First-principles data

| formula | space group | method | result |
|---|---|---|---|
| zirconium aluminum germanide (Zr5Al13Ge2) | C2/m, #12 | DFT-r2SCAN | calculated density 4.55 g/cm^3; formation energy with respect to competing phases 9 meV/atom; cohesive energy per atom 4.65 eV/atom; DOS at the Fermi level 0.24 per eV per atom |
| Cu4BC3N2 | P3m1, #156 | r²SCAN+rVV10 | calculated density 6.26 g/cm^3; cohesive energy per atom 5.57 eV/atom; DOS at the Fermi level 0.268 per eV per atom |
| Nb3Bi2Rb2CsO12 | R-3m, #166 | DFT-r2SCAN | calculated density 5.02 g/cm^3; cohesive energy per atom 5.29 eV/atom |
| Ag24TaO32P7 | I23, #197 | r²SCANh | calculated density 6.59 g/cm^3; formation energy with respect to competing phases 21 meV/atom |
| GdH9C6O9 | P21 | DFT-r2SCAN | calculated density 2.59 g/cm^3; formation energy with respect to competing phases 136 meV/atom; cohesive energy per atom 4.95 eV/atom |
| Zr3Sr2Ba2O8Se2 | I4/mmm, #139 | DFT-r2SCAN | calculated density 5.72 g/cm^3; formation energy with respect to competing phases 62 meV/atom; cohesive energy per atom 6.36 eV/atom |
| zinc cobalt selenide (Zn3CoSe4) | Pmc2_1, #26 | DFT-r2SCAN | calculated density 5.28 g/cm^3; formation energy with respect to competing phases 10 meV/atom; cohesive energy per atom 3.11 eV/atom |
| calcium scandium hafnium nitride (CaScHf3N5) | P6_3mc, #186 | DFT-r2SCAN | calculated density 9.42 g/cm^3; formation energy with respect to competing phases 74 meV/atom; cohesive energy per atom 6.80 eV/atom; DOS at the Fermi level 0.23 per eV per atom |
| iron aluminum silicide (Fe8Al2Si) | C2/m, #12 | DFT-r2SCAN | calculated density 6.66 g/cm^3; formation energy with respect to competing phases 41 meV/atom; cohesive energy per atom 4.64 eV/atom; DOS at the Fermi level 0.58 per eV per atom |
| barium platinum oxide (Ba3PtO4) | Pmm2, #25 | DFT-r2SCAN | calculated density 7.49 g/cm^3; cohesive energy per atom 5.23 eV/atom |
| intermetallic CsTi9Al2Bi3 | P-3m1, #164 | r²SCAN+rVV10 | calculated density 6.34 g/cm^3; formation energy with respect to competing phases 11 meV/atom; cohesive energy per atom 4.34 eV/atom; DOS at the Fermi level 0.43 per eV per atom |
| Na15Ag(CN2)8 | Cm | DFT-r2SCAN | calculated density 2.51 g/cm^3; formation energy with respect to competing phases 31 meV/atom; cohesive energy per atom 4.43 eV/atom |
| ordered Sr0.25Ca0.75Se | P-3m1, #164 | r²SCAN+rVV10 | calculated density 3.99 g/cm^3; formation energy with respect to competing phases 92 meV/atom; cohesive energy per atom 4.68 eV/atom |
| LiBa2AlO4 | Cmc21 | DFT-r2SCAN | calculated density 4.32 g/cm^3; formation energy with respect to competing phases 124 meV/atom; cohesive energy per atom 5.36 eV/atom |
| Au2Ge3Si2 | Pmma, #51 | DFT-r2SCAN | calculated density 7.63 g/cm^3; formation energy with respect to competing phases 81 meV/atom; cohesive energy per atom 3.90 eV/atom; DOS at the Fermi level 0.24 per eV per atom |
| CsLiBa2La4NF15 | Cmmm | r²SCAN+rVV10 | calculated density 5.48 g/cm^3; formation energy with respect to competing phases 26 meV/atom; cohesive energy per atom 5.73 eV/atom |
| intermetallic KPt4Ga3 | P4/mmm, #123 | r²SCAN+rVV10 | calculated density 11.88 g/cm^3; cohesive energy per atom 4.85 eV/atom; DOS at the Fermi level 0.365 per eV per atom |
| intermetallic La2Pb5Sn3 | Cmmm, #65 | DFT-r2SCAN | calculated density 9.25 g/cm^3; formation energy with respect to competing phases 21 meV/atom; cohesive energy per atom 3.60 eV/atom; DOS at the Fermi level 0.45 per eV per atom |
| Hf5Si3B | P63/mcm | DFT-r2SCAN | calculated density 10.91 g/cm^3; formation energy with respect to competing phases 68 meV/atom; cohesive energy per atom 6.59 eV/atom; DOS at the Fermi level 0.57 per eV per atom |
| barium iridium oxide (Ba3Ir2O9) | R-3c, #167 | DFT-r2SCAN | calculated density 7.65 g/cm^3; formation energy with respect to competing phases -27 meV/atom; cohesive energy per atom 5.19 eV/atom |
| potassium scandium telluride (K3Sc4Te8) | P6_3/mmc, #194 | r²SCAN+rVV10 | calculated density 4.38 g/cm^3; formation energy with respect to competing phases 31 meV/atom; cohesive energy per atom 4.04 eV/atom; DOS at the Fermi level 0.17 per eV per atom |
| intermetallic Y7Ir6 | R-3m, #166 | DFT-r2SCAN | calculated density 10.66 g/cm^3; formation energy with respect to competing phases -11 meV/atom; cohesive energy per atom 6.38 eV/atom; DOS at the Fermi level 0.26 per eV per atom |
| LiC32O4N2H33 | P1 | r²SCAN+D4 | calculated density 1.41 g/cm^3; formation energy with respect to competing phases 191 meV/atom |
| Rb4TiNb18O49 | Immm | DFT-r2SCAN | calculated density 4.32 g/cm^3; cohesive energy per atom 6.52 eV/atom |